DFT results

RPBE//rev-vdW-DF2 predicts that N$_{2}$O(ads) → NO(ads) + N(ads) on the Mo(110) surface (remark: it probably has a faster way to split; only an estimate, as no saddle converged; a reactant or product has no intact minimum) has an apparent activation energy relative to the gas-phase reactant of -1.42 eV.
r²SCAN gives the hcp Ru(0001) / L12 Al3Li(111) junction (listed bottom to top, 4:1 surface-cell match, strain ≤ 2.3%, close-packed rows parallel) (remark: this method missed its lab check; an idealized interface) a work of adhesion between lower Ru and upper Al$_{3}$Li of 4.36 J/m^2.
r²SCAN with HSE06 band edges gives Ta substituting for Si (Ta$_\text{Si}$) in 4H-carborundum (at the 2a Wyckoff position, CN = 4 (C), d$_{avg}$ = 1.88 Å, growth conditions most favourable for incorporation, Δμ(Ta) = -1.35 eV, Δμ(Si) = -0.59 eV, zero = pure element) (remark: not checked against measurements) a formation energy at the VBM for charge state +1 of 1.47 eV, a formation energy at the VBM for charge state -1 of 7.33 eV and a ΔH$_{f}$ (E$_{F}$ = E$_{VBM}$ + E$_{g}$/2) of 3.04 eV.
a mean-field microkinetic model on optB88-vdW//rev-vdW-DF2 (worse than guessing on published processes) gives the MoSi$_{2}$ film grown by thermal ALD from sequential MoCl$_{5}$ and SiH$_{2}$I$_{2}$ exposures, in that order, on Si-terminated tetragonal-phase MoSi$_{2}$(112) (doses: 10 Pa for 2 s then 100 Pa for 10 s, with 5 s purges) (remark: this model missed its lab check; some by-products' volatility is assumed; saturation is unsure, as dense layers rebuild the surface; etching; that may be false, as this functional puts deposition too far uphill; the amount may depend on the film's assumed reach) a net per-cycle Mo growth at 300 °C of -5.0 atoms/nm², a net per-cycle Si growth at 300 °C of -10 atoms/nm², a net per-cycle Mo growth at 400 °C of -5.0 atoms/nm² and a net per-cycle Si growth at 400 °C of -10 atoms/nm².
RPBE//rev-vdW-DF2 gives the reaction Ta(NH2)Br2* + H* → Ta(NH2)Br* + HBr* on N-terminated ε-TaN(10-11) (remark: no saddle, and the path may rise further) a ΔE$_{max}$ of the proposed path vs. separately adsorbed reactants of 3.11 eV.
ωB97M-V//ωB97X-D3(BJ) predicts that the gas-phase dissociation GeHMe2Cl → GeHMeCl + CH3 (remark: not checked against measurements) has an energy required to break the bond at T = 0 K of 3.40 eV.
r²SCAN+rVV10 gives the reaction [C2H5O]* + MoO2Cl2 → Cl* + [C2H5O]MoO2Cl at a full inhibitor layer of ethanol (bound by EtOH → C2H5O* + H*; 5.1 per nm²) on clean (001) surface of C54-type TiSi$_{2}$ (1.57 nm² surface unit cell) (remark: not checked against measurements; other bonds change too; the slab has a lower form) a reaction energy before product desorption, relative to the separated reactants of -0.96 eV and a reaction energy between isolated reactants and isolated products of -0.02 eV.
DD-r²SCAN gives a H–C defect pair (H$_\text{i}$–C$_\text{i}$) in Si (elemental silicon) (lowest formation energy configuration for each q) an ε(+/0) − E$_{v}$ of 0.49 eV, a dε(+1/0)/dP, referenced to the VBM of -10 meV/GPa and a ∂(E$_{CBM}$ − ε(+1/0))/∂P of -7 meV/GPa.